First-principles data

1. melilite-type Y2Be2SiO7: r²SCAN mean Y Bader volume 12.3 Å^3, mean Be Bader volume 1.3 Å^3, mean Si Bader volume 2.7 Å^3, mean O Bader volume 13.7 Å^3